Calculated properties

Compound & Case & Method & Remark & Result \\
\hline
clean (111) surface of copper & surface Cu atom (bonded to 9 Cu, and to Ge of the adsorbate; level with the adsorbate-free surface's top heavy atom; one of 2 alike) beside reacted GeI4 (split into GeI (on Cu) and 3 × I (on Cu)), coverage 1.14 per nm² & PBEsol ΔSCF on r²SCAN+rVV10 geometries & its lab check passed, but had no case like this; other products may be lower & binding energy of the Cu 2p3/2 photoemission line (zero at the Fermi level, calibrated using one measured line) 932.98 eV; E$_{B}$(Cu 2p3/2) − E$_{B}$(substrate Cu 2p3/2) 0.17 eV \\
monoclinic HfO$_{2}$ & substitutional Cu impurity at the Hf site (CuHf), in its lowest form at each charge & DD-r²SCAN & not checked against measurements & ΔV$_{rel}$ (q = -3, E$_{F}$ = E$_{V}$) 9.8 Å3; relaxation volume of the defect with charge -3, electron chemical potential at the CBM 6.0 Å3; gradient of formation energy against tensile biaxial strain, (001) plane, charge -3, p-type limit (E$_{F}$ at VBM) -208 meV/%; linear coefficient of E$_{f}$(ε) for uniaxial stress in the [100] direction, ε > 0 in tension, charge state -3, ε$_{F}$ at the VBM -166 meV/% \\
NH adlayer on Si-terminated TaSi$_{2}$(10-12) & 1.53 nm² cell & rev-vdW-DF2 & the surface itself rearranges & work function for an areal density of 2.0 adsorbates per nm² 4.39 eV; adsorbate Bader charge, averaged over the adlayer, at 2.0 adsorbates/nm² -1.28 e; work function for an areal density of 3.9 adsorbates per nm² 3.84 eV; adsorbate Bader charge, averaged over the adlayer, at 3.9 adsorbates/nm² -1.31 e; work function for an areal density of 5.9 adsorbates per nm² 3.63 eV; adsorbate Bader charge, averaged over the adlayer, at 5.9 adsorbates/nm² -1.40 e \\
Si dangling bond (backed by three Si) with added NH2 near the interface of HfO2 on Si(001) & 0.6 Å into the Si from interface 1, the upper (001) face of Si against HfO2 & HISS & one site in one model; the site was built around H, so may be tight; a lower structure may be missing; the passivant also bonds to other atoms; not checked against measurements & passivation reaction energy (negative if exothermic) exchanging atoms with N2 molecules and H2 molecules (Fermi level at mid-gap of Si) -1.91 eV; energy of passivation by NH$_{3}$ with elimination of 1/2 H$_{2}$ (E$_{F}$ midway between the Si VBM and CBM, negative if exothermic) -0.69 eV \\